According to optB88-vdW on rev-vdW-DF2 geometries, an ordered monolayer of the phosphonic acid C6H2F5O3P (R-PO(OH)2 → RPO3H* + H*, R = pentafluorophenyl, H* on a surface anion) on clean (0001) facet of α-phase Al$_{2}$O$_{3}$ (remark: this kind of calculation missed its lab check; at one density or more, protons moved, so the layer isn't quite the equation's product; at one density or more, includes a rearrangement of the surface) has a SAM packing density with the lowest energy per adsorbate (2.04 vs 2.56 vs 3.41) of 2.56 molecules/nm².